Calculated properties

Formula, Space group, Method, Mean atomic volume [A^3/atom]
trigonal HfTiTe4, P-3m1, PBE+D3(BJ), 26.9